formula	case	theory	remark	highest spin moment of any atom [μB]
1T-vanadium(II) bromide	sheet, 4 monolayers	HSE06+D3	not the ground state	2.697